At the r²SCAN level, Ni at the bcc Mo Σ9 (114)[1-10] symmetric tilt GB (solute at the Mo site with the most free volume, 1 atom per 0.84 nm²) (remark: this method missed its lab check) shows an E_seg relative to a substitutional site in bulk Mo (negative if bound) of -0.14 eV.